| Crystal | Space group | Method | Remark | Result |
|---|---|---|---|---|
| TiNb2Ga2 | P4/mbm | r²SCAN | - | reflectance (450 nm) 47 %; reflectance (550 nm) 46 %; reflectance (633 nm) 49 %; reflectance (650 nm) 49 % |
| ScGeSe3 | Cmc2_1 | r2SCAN+rVV10 | elastically unstable | elastic constant (C11) 102 GPa; elastic constant (C12) 15.6 GPa; elastic constant (C13) 28.8 GPa; elastic constant (C22) 40.1 GPa; elastic constant (C23) 16.6 GPa; elastic constant (C33) 100 GPa |
| Ca2IrZn6 | P-3m1 | r²SCAN | - | permittivity at 633 nm (ε1) -10; permittivity at 633 nm (ε2) 19 |
| NpO(SO4) | C2/c | r²SCAN | - | hole mass (along c) 1.6 m_e; hole mass (along b) 27 m_e; hole mass (normal to the bc plane) 30 m_e |
| KSrCoCl5 | C2/c | r2SCAN+U+rVV10 | - | volume 30 Å³/atom |
| CsRbEu2Bi2 | P4mm | r2SCAN+rVV10 | - | nearest neighbours (Eu–Bi) 3.32 Å; nearest neighbours (Rb–Bi) 3.80 Å; nearest neighbours (Cs–Bi) 3.82 Å |
| Ti3VC4 | I4/mmm | r²SCAN | metallic, and in good metals electrons carry most of the heat | electronic thermal conductivity by Wiedemann Franz at 300 K 24 W/(m K); bulk over shear modulus 1.35; longitudinal sound speed 10.4 km/s; transverse sound speed 6.32 km/s; mean sound speed 6.98 km/s; Debye temperature 971 K; minimum lattice thermal conductivity 2.8 W/(m K) |
| La3Zn8Al3 | Immm | r²SCAN | - | mean Bader basin volume (La) 22.5 Å³; mean Bader basin volume (Zn) 19.5 Å³; mean Bader basin volume (Al) 17.7 Å³ |
| FeAl2I8 | C2/m | r2SCAN+U+rVV10 shifted to the HSE06 gap | - | onset of direct absorption at 1 per μm 3.34 eV; calculated onset above band gap 0.06 eV; onset of direct absorption at 10 per μm 3.67 eV; direct absorption at 589 nm 0.00 per μm; efficiency of an ideal solar cell 0.5 μm thick by direct absorption 2.0 % |
| Ce3Au6Sn5 | Pmmn | r²SCAN | - | energy of formation -0.6 eV/atom |
| PdGeBi | C2/m | r²SCAN | - | mean Bader basin volume (Pd) 20.5 Å³; mean Bader basin volume (Ge) 18.7 Å³; mean Bader basin volume (Bi) 28.0 Å³ |
| K2Sc2SnSe6 | C2/m | HSE | - | calculated least direct gap 1.82 eV; calculated band gap with spin-orbit coupling 1.28 eV; calculated least direct gap with spin-orbit coupling 1.67 eV |